First-principles data

compound  symmetry  system  theory  remark  E_surf [J/m^2]
orthorhombic Sc3Ir2Cu  Cmmm  (100)-oriented surface, 4.6 Å film  GGA-PBEsol  -  1.58
tetragonal TiCuSb  I4/mmm  (001)-oriented surface, 13.4 Å film  r²SCAN+SOC  doubtful: it includes the strain energy of another functional's geometry  0.80
cubic Ti2RuRh  Fm-3m  (110)-oriented surface, 10.8 Å film  CHGNet 0.3.0 (machine-learned potential)  -  0.89
orthorhombic ordered Ga0.75Al0.25P0.75As0.25  Pmm2  (100)-oriented surface, 9.7 Å film  GGA-PBEsol  -  0.87